{"formula": "c-diindium trioxide", "case": "defect pair of N at the O position and Zn at the In position, lowest formation energy configuration for each q", "xc": "DFT-r2SCAN", "remark": "not checked against measurements", "relaxation volume (charge +4, Fermi level at the valence band top) [Å³]": 16.5, "relaxation volume (charge +4, Fermi level at the conduction band bottom) [Å³]": 38.2, "slope of the formation energy with tensile biaxial strain in the (001) plane (charge +4, Fermi level at the valence band top, minimum over orientations) [meV/%]": -199, "slope of the formation energy with tensile biaxial strain in the (001) plane (charge +4, Fermi level at the valence band top, maximum over orientations) [meV/%]": -125, "slope of the formation energy with tensile strain under uniaxial stress along [110] (charge +4, Fermi level at the valence band top, minimum over orientations) [meV/%]": -87, "slope of the formation energy with tensile strain under uniaxial stress along [110] (charge +4, Fermi level at the valence band top, maximum over orientations) [meV/%]": -19}
{"formula": "RuO2 (ruthenia)", "sg": "P42/mnm", "case": "F at an interstitial site, another low-energy site, F coordinated by 1 Ru and 6 O, 1.47 Å from the closest ideal O lattice site", "xc": "DFT-r2SCAN", "remark": "run without spin, though r2SCAN would give the crystal moments; rough, from a coarse k-mesh", "relaxation volume [Å³]": 2.0}
{"formula": "diamond-cubic germanium", "case": "Sb–vacancy pair, lowest formation energy configuration for each q", "xc": "DFT-r2SCAN", "remark": "the spin is unsure", "relaxation volume (charge -1, Fermi level at the valence band top) [Å³]": -8.5, "relaxation volume (charge -1, Fermi level at the conduction band bottom) [Å³]": -15.9, "slope of the formation energy with tensile biaxial strain in the (001) plane (charge -1, Fermi level at the valence band top) [meV/%]": 49, "slope of the formation energy with tensile strain under uniaxial stress along [110] (charge -1, Fermi level at the valence band top, minimum over orientations) [meV/%]": 2, "slope of the formation energy with tensile strain under uniaxial stress along [110] (charge -1, Fermi level at the valence band top, maximum over orientations) [meV/%]": 46}
{"formula": "alpha-quartz silicon(IV) oxide", "sg": "P3221", "case": "defect pair of C at the Si position and Ga at the Si position, lowest formation energy configuration for each q", "xc": "DFT-r2SCAN", "remark": "not checked against measurements", "relaxation volume (charge -1, Fermi level at the valence band top) [Å³]": -15.1, "relaxation volume (charge -1, Fermi level at the conduction band bottom) [Å³]": -30.0, "slope of the formation energy with tensile biaxial strain in the (001) plane (charge -1, Fermi level at the valence band top) [meV/%]": 51, "slope of the formation energy with tensile strain under uniaxial stress along [100] (charge -1, Fermi level at the valence band top, minimum over orientations) [meV/%]": -14, "slope of the formation energy with tensile strain under uniaxial stress along [100] (charge -1, Fermi level at the valence band top, maximum over orientations) [meV/%]": 54}
{"formula": "alpha-Al2O3", "sg": "R-3c", "case": "Ge on Al's site next to Zn on Al's site, in its lowest form at each charge", "xc": "DFT-HSE06", "remark": "not checked against measurements", "relaxation volume (charge +1, Fermi level at the valence band top) [Å³]": 5.9, "relaxation volume (charge +1, Fermi level at the conduction band bottom) [Å³]": 14.1}
{"formula": "ferroelectric orthorhombic hafnium(IV) oxide", "case": "defect pair of C at the O position and Y at the Hf position, lowest formation energy configuration for each q", "xc": "DFT-r2SCAN", "remark": "not checked against measurements", "relaxation volume (charge +1, Fermi level at the valence band top) [Å³]": 11.1, "relaxation volume (charge +1, Fermi level at the conduction band bottom) [Å³]": 12.9, "slope of the formation energy with tensile biaxial strain in the (001) plane (charge +1, Fermi level at the valence band top) [meV/%]": -251, "slope of the formation energy with tensile strain under uniaxial stress along [100] (charge +1, Fermi level at the valence band top) [meV/%]": -13}
{"formula": "TiSi2 (titanium disilicide)", "sg": "Cmcm", "case": "interstitial B diffusion, kick-out of Si by B, highest saddle for diffusion within the (010) plane, B coordinated by 3 Si + 3 Ti, host Si relaxed off lattice sites", "xc": "DFT-r2SCAN", "remark": "rough, from a coarse k-mesh", "relaxation volume [Å³]": 10.2}
{"formula": "cubic yttrium sesquioxide", "case": "C at an interstitial site, lowest-energy structure on the migration pathway", "xc": "DD-r2SCAN", "remark": "a rival form or path lies close; not checked against measurements", "relaxation volume (charge -2, Fermi level at the valence band top) [Å³]": 12.1, "relaxation volume (charge -2, Fermi level at the conduction band bottom) [Å³]": 2.7}
{"formula": "CuAl2 (copper dialuminide)", "sg": "I4/mcm", "case": "defect pair of H at an interstitial site and an Al vacancy defect", "xc": "DFT-r2SCAN", "relaxation volume (192-site supercell) [Å³]": 0.7, "distance from the defect atom to the nearest Al atom [Å]": 1.71, "distance from the H defect atom to the center of the vacant site [Å]": 2.06}
{"formula": "2H-aluminium nitride", "case": "defect pair of Si at the Al position and Zr at the Al position, lowest formation energy configuration for each q", "xc": "DFT-HSE06", "remark": "not checked against measurements", "relaxation volume (charge 0) [Å³]": 6.9, "slope of the formation energy with tensile biaxial strain in the (001) plane (charge 0) [meV/%]": -216, "slope of the formation energy with tensile strain under uniaxial stress along [100] (charge 0, minimum over orientations) [meV/%]": -101, "slope of the formation energy with tensile strain under uniaxial stress along [100] (charge 0, maximum over orientations) [meV/%]": -59}
{"formula": "zinc-blende aluminium arsenide", "sg": "F-43m", "case": "defect pair of an Al vacancy defect and H at an interstitial site, lowest formation energy configuration for each q", "xc": "DFT-r2SCAN", "remark": "not checked against measurements", "relaxation volume (charge -1, Fermi level at the valence band top) [Å³]": -3.3, "relaxation volume (charge -1, Fermi level at the conduction band bottom) [Å³]": -0.1, "slope of the formation energy with tensile biaxial strain in the (001) plane (charge -1, Fermi level at the valence band top, minimum over orientations) [meV/%]": -9, "slope of the formation energy with tensile biaxial strain in the (001) plane (charge -1, Fermi level at the valence band top, maximum over orientations) [meV/%]": 29, "slope of the formation energy with tensile strain under uniaxial stress along [110] (charge -1, Fermi level at the valence band top, minimum over orientations) [meV/%]": -21, "slope of the formation energy with tensile strain under uniaxial stress along [110] (charge -1, Fermi level at the valence band top, maximum over orientations) [meV/%]": 28}
{"formula": "cubic gallium(III) antimonide", "case": "defect pair of Zn at the Ga position and a Sb vacancy defect, lowest formation energy configuration for each q", "xc": "DD-r2SCAN", "remark": "not checked against measurements", "relaxation volume (charge +2, Fermi level at the valence band top) [Å³]": 26.0, "relaxation volume (charge +2, Fermi level at the conduction band bottom) [Å³]": 72.5, "slope of the formation energy with tensile biaxial strain in the (001) plane (charge +2, Fermi level at the valence band top) [meV/%]": -103, "slope of the formation energy with tensile strain under uniaxial stress along [110] (charge +2, Fermi level at the valence band top, minimum over orientations) [meV/%]": -58, "slope of the formation energy with tensile strain under uniaxial stress along [110] (charge +2, Fermi level at the valence band top, maximum over orientations) [meV/%]": -42}